| crystal | system | method | remark | result |
|---|---|---|---|---|
| Lu-doped polar orthorhombic Hf0.5Zr0.5O2 (Pca2₁) with Lu on 6.25% of cation sites and charge-compensating vacancies on 1.56% of O sites | on a (111) polar-phase template at +2% epitaxial strain, in its own energetically favored orientation, one Hf15Zr15Lu2O63 quasirandom configuration | HSE06 on r2SCAN+rVV10 geometries | not checked against measurements | calculated bandgap (counting any defect levels) 4.97 eV |
| Al0.75Sc0.25N:Si with compensating cation vacancies, layered hexagonal with the layers fixed flat, cation-site fractions 6.25% Si and 2.08% vacant | on a wurtzite-phase (0001) template at -1% epitaxial strain, single quasirandom Al32Sc12Si3N48 supercell | r2SCAN+rVV10 | the same calculation in HSE06 missed its lab check | calculated bandgap (counting any defect levels) 2.29 eV |
| perovskite BaZrO3 with 2 Nd for Ba and 1 Ba vacancy in 8 formula units | lowest arrangement found, stress-free, space group Pmm2 | HSE06 on r2SCAN+rVV10 geometries | not checked against measurements; 4f levels left out | calculated bandgap 5.06 eV |
| Be-doped polar orthorhombic HfO2 (Pca2₁) with Be on 3.12% of cation sites and charge-compensating vacancies on 1.56% of O sites | (111) film with ε_xx = ε_yy = +2% in the film plane, one Hf31BeO63 SQS supercell, homogeneous reversal, former spacer layers carrying the polarization afterwards and former polar layers acting as spacers | HSE06 on r2SCAN+rVV10 geometries | another path to the same state is lower | calculated bandgap (at the transition state) 5.56 eV |
| bilayer of GaSe-type GaInS2 (S-Ga-In-S from the bottom) on GaSe in AbbA CaaC stacking | stacking written from the bottom layer up, anion sites capitalized, lattice mismatch fully accommodated by strain | HSE06 on r2SCAN+rVV10 geometries | not checked against measurements | calculated bandgap 2.26 eV |
| Mg-doped monoclinic Hf0.25Zr0.75O2 (P21/c) with Mg on 6.25% of cation sites and charge-compensating vacancies on 3.12% of O sites | zero stress, one Zr23Hf7Mg2O62 special quasirandom structure (SQS) | hybrid DFT (HSE06) | not checked against measurements | calculated bandgap (counting any defect levels) 5.21 eV |
| polar orthorhombic (Pca21) Hf0.5Zr0.5O2 with Mg on 6.25% of the cation sites and Nb on 12.5% of the cation sites | zero stress, one Hf13Zr13Nb4Mg2O64 special quasirandom structure (SQS) | HSE06 on r2SCAN+rVV10 geometries | not checked against measurements | calculated bandgap (counting any defect levels) 4.39 eV |
| bilayer of GaSe-type Ga2SSe (Se-Ga-Ga-S from the bottom) on GaSe in AbbA BaaB stacking | stacking written from the bottom layer up, anion sites capitalized, lattice mismatch fully accommodated by strain | HSE06 on r2SCAN+rVV10 geometries | not checked against measurements | calculated bandgap 2.58 eV |
| layered hexagonal GaN alloyed with Mg and Hf (16.7% and 16.7% of the cation sublattice, respectively), flat layers imposed | on a wurtzite-phase (0001) template at -2% epitaxial strain, single quasirandom Ga32Mg8Hf8N48 supercell | HSE06 on r2SCAN+rVV10 geometries | this method missed its lab check | calculated bandgap (counting any defect levels) 2.72 eV |
| wurtzite ZnO:Sc with 8.33% cation-site substitution and 4.17% of cation sites vacant for charge compensation | zero stress, one Zn42Sc4O48 special quasirandom structure (SQS) | hybrid DFT (HSE06) | this method missed its lab check | calculated bandgap (counting any defect levels) 2.75 eV |
| zinc blende GaN with Mg on 25% of the cation sites and Mo on 8.33% of the cation sites | stress-free, one quasi-random Ga32Mg12Mo4N48 cell | HSE06 on r2SCAN+rVV10 geometries | this method missed its lab check | calculated bandgap (counting any defect levels) 1.66 eV |
| Eu-doped monoclinic HfO2 (P21/c) with Eu on 18.8% of cation sites and charge-compensating vacancies on 4.69% of O sites | zero stress, one Hf26Eu6O61 special quasirandom structure (SQS) | r2SCAN+rVV10 | not checked against measurements; 4f levels left out | calculated bandgap (counting any defect levels) 4.32 eV |
| antipolar orthorhombic (Pbca) Hf0.75Zr0.25O2 with Si on 6.25% of the cation sites | stress-free, one quasi-random Hf23Zr7Si2O64 cell | r2SCAN+rVV10 | not checked against measurements | calculated bandgap (counting any defect levels) 4.23 eV |
| bilayer of BiTeBr (Br-Bi-Te from the bottom) on BiTeBr (Te-Bi-Br from the bottom) in AbC AbC stacking | sites labeled bottom to top, uppercase for anions and lowercase for cations | HSE06 on r2SCAN+rVV10 geometries | not checked against measurements | calculated bandgap 2.15 eV |
| layered hexagonal GaN alloyed with Be and Zr (16.7% and 16.7% of the cation sublattice, respectively), flat layers imposed | zero stress, one Ga32Be8Zr8N48 special quasirandom structure (SQS) | HSE06 on r2SCAN+rVV10 geometries | this method missed its lab check | calculated bandgap (counting any defect levels) 2.24 eV |
| sodium-substituted bulk ZnO in the graphite-like hexagonal phase (sheets held planar, 8.33% of cations substituted, compensated by removing 4.17% of the oxygen) | zero stress, one Zn44Na4O46 special quasirandom structure (SQS) | r2SCAN+rVV10 | the same calculation in HSE06 missed its lab check | calculated bandgap (counting any defect levels) 0.99 eV |
| AP-stacked heterobilayer of GaSe-structured AlSe over SnS2 with the AbC BaaB stacking sequence | stacking written from the bottom layer up, anion sites capitalized, lattice mismatch fully accommodated by strain | r2SCAN+rVV10 | not checked against measurements | calculated bandgap 0.85 eV |
| ZnO:Mn (16.7 cat%), layered hexagonal structure with the layers fixed flat | zero stress, one Zn40Mn8O48 special quasirandom structure (SQS) | HSE06 on r2SCAN+rVV10 geometries | this method missed its lab check; a structure has almost no gap, so the k-mesh may be too coarse | calculated bandgap (counting any defect levels) 0.90 eV |
| AgBiP2S6 monolayer with the CuInP2S6 prototype structure | P up, relaxed from a polar starting geometry | HSE06 on r2SCAN+rVV10 geometries | not checked against measurements; it has no polar well | calculated bandgap 2.79 eV |
| Lu-doped monoclinic HfO2 (P21/c) with Lu on 6.25% of cation sites and charge-compensating vacancies on 1.56% of O sites | on a (111) polar-phase template at +2% epitaxial strain, in its own energetically favored orientation, one Hf30Lu2O63 quasirandom configuration | DFT (PBEsol) | not checked against measurements | calculated bandgap (counting any defect levels) 3.59 eV |
| polar orthorhombic (Pca21) Hf0.5Zr0.5O2 with Ba on 6.25% of the cation sites and Ta on 12.5% of the cation sites | zero stress, one Hf13Zr13Ta4Ba2O64 SQS supercell, coherent switching path through the t-phase | HSE06 on r2SCAN+rVV10 geometries | - | calculated bandgap (at the transition state) 4.89 eV |
| AbC BcA-stacked PtSSe/ZrS2 heterobilayer with PtSSe on top, ordered S-Pt-Se from the bottom | stacking written from the bottom layer up, anion sites capitalized, lattice mismatch fully accommodated by strain | rev-vdW-DF2 with spin-orbit coupling | not checked against measurements | calculated bandgap 0.71 eV |
| Al0.67Sc0.33N in the NaCl (B1) structure containing 2.08% zinc and 2.08% silicon on the metal sites | zero stress, one Al30Sc16SiZnN48 special quasirandom structure (SQS) | DFT (r2SCAN) | the same calculation in HSE06 missed its lab check | calculated bandgap (counting any defect levels) 1.74 eV |
| polar orthorhombic (Pca21) Hf0.5Zr0.5O2 with Al on 6.25% of the cation sites and H on 3.12% of the anion sites | stress-free, one quasi-random Hf15Zr15Al2O62H2 cell, uniform polarization reversal through the tetragonal structure | HSE06 on r2SCAN+rVV10 geometries | - | calculated bandgap (at the transition state) 5.67 eV |